First-principles data

rVV10 gives Te5S in P1 (remark: doubtful: the cell and its end members may not have kept one structure) a ΔH_mix from the P3221 end members S and Te of 18.06 meV per atom.
PBEsol predicts that the (110) tetragonal Ir1 Ni1 O4 surface in I41md, no. 109 (film thickness 8.8 Å) has an electronic DOS in a window of about ±0.2 eV centered on the Fermi energy of 0.745 states/eV per atom and a spin polarization near E_F of 1.55 %.
HSE06 gives a neutral Sc vacancy (site 2 of 2) in YSc2AlO6 in R3 (40-atom cell) an avg. 1NN radial relaxation around the defect (+ outward, − inward) of 0.126 angstrom and a max. displacement of host atoms of 0.598 angstrom.
v2-sregTM gives Ta6CrGa in Pm-3 a magnetization M of 0.1 μ_B/atom.
SCAN gives the (100) orthorhombic Al1 As2 B2 P1 surface in Imm2, no. 44 (film thickness 5.3 Å) (remark: doubtful: it includes the strain energy of another functional's geometry) a surface energy γ of 1.2 J/m^2.
r2SCAN+D3(BJ)-ATM predicts that the Br_S defect in orthorhombic Cd1 Cs2 S2 in Ibam, no. 72 (1 out of 12) has a total magnetic moment per cell of 1 μ_B and a largest atomic spin magnetic moment of 0.184 μ_B.
HSE06 gives the In_Au defect in hexagonal Au1 Mg3 in P63cm, no. 185 (1 out of 6) a substitution energy E_sub of 1.3 eV.
PET-OMat-S (machine-learned potential) gives the (101) tetragonal Mo2 Ti3 Zn1 surface in P4/mmm, no. 123 (film thickness 9.0 Å) a surface energy γ of 2.1 J/m^2.
r2SCAN gives the (110) surface of IrCoGe2 in Fm-3m (4.2 Å film) a workfunction of 4.7 eV.
PBEsol gives a (10-10) thin film of Al1 Gd1 Pd1 (approximately 12 Å thick) a magnetization M of 2.4 μ_B/atom.
PBEsol gives Si substituting for As in Na2RaAs2 in I4/mmm (1 in 18) a substitution energy E_sub of 1.4 eV.
r2SCAN predicts that the neutral V_In defect (3-fold site) in orthorhombic In3 Ir1 in Cmcm, no. 63 (cell size N_atoms = 24) has an avg. 1NN radial relaxation around the defect (+ outward, − inward) of 0.224 angstrom and a max. displacement of host atoms of 0.315 angstrom.
PET-MAD-S 1.6 (machine-learned potential) gives orthorhombic La5 Mg6 Sr1 in Immm, no. 71 an enthalpy of formation of -0.1 eV per atom.
v2-sregTM predicts that the (110) tetragonal ordered Hf0.5Zr0.5Ag surface in P4mm, no. 99 (film thickness 7.3 Å) has an electronic DOS in a window of about ±0.2 eV centered on the Fermi energy of 0.901 states/eV per atom.
r2SCAN+D3(BJ)-ATM gives a neutral Al interstitial in In4Al3P7 in R3m (42-atom cell, from the pure elements) an energy of formation of 3.5 eV.
HSEsol predicts that the (100) tetragonal Cd1 Se1 Te2 Zn2 surface in I-4m2, no. 119 (film thickness 4.3 Å) has an ionization potential of 5.8 eV.